ordered MnSe₀.₅S₀.₅ (P6̄m2, #187) was studied in HSE, where its largest atomic moment equals 4.42 μB, its magnetisation equals 0.00 T and its lead of parallel spins over the best other order equals -136 meV per magnetic atom.